Calculated properties

formula  theory  remark  log10 of the forward rate constant in s⁻¹ at 200 °C  log10 of the forward rate constant in s⁻¹ at 300 °C  log10 of the forward rate constant in s⁻¹ at 400 °C  log10 of the reverse rate constant in s⁻¹ at 300 °C, per site at unit coverages  base-10 logarithm of the reactive sticking coefficient at 300 °C
dissociation of adsorbed AlH2(CH3) into AlH(CH3)* and H* on Al-terminated Ni2Al3(10-11)  harmonic transition-state theory on optB88-vdW//rev-vdW-DF2  the same calculation in rev-vdW-DF2 missed its lab check on barriers  10.3  10.8  11.2  9.7  0.0